Computed values

* TaRuCoGa in F-43m, +1% biaxial strain in the (111) plane: HISS calculated band gap E_g 0.00 eV
* SrMg2Ir4Si4 in I-42m, no. 121: sX-LDA calculated band gap E_g 0.00 eV
* Mg2Ta2O7 in C2/m, no. 12, on the lattice of Mg2V2O7: HSE calculated band gap E_g 5.18 eV
* Zn3SnS4 in Pm-3m: HSE calculated band gap E_g 0.00 eV
* CdPb4S5 in I4/mmm, no. 139: HSE calculated band gap E_g 1.20 eV
* Sr2SbI in R-3m, no. 166: RS-DDH calculated band gap E_g 2.16 eV
* Mg8Cu5AuGe2 in C2/m, no. 12, at 2 GPa: BEEF-vdW calculated band gap E_g 0.00 eV
* TaPt6Sb in P4/mmm, no. 123: r²SCAN calculated band gap E_g 0.00 eV
* Ti4RuAu in P4/mmm, no. 123, +3.6% uniaxial strain along [001]: HSE calculated band gap E_g 0.00 eV
* Zr3TiC2Sn2 in P3m1, +3.6% uniaxial strain along [11-20], other dimensions held: HSE calculated band gap E_g 0.00 eV
* SrCu2O2 in I4_1/amd, no. 141, -2% biaxial strain in the (100) plane: r²SCAN calculated band gap E_g 2.08 eV; vs experiment: unstrained SrCu2O2 (tetragonal, I41/amd): band gap 3.3 eV (direct)
* La2NiP in Pnma: HSE12 calculated band gap E_g 0.00 eV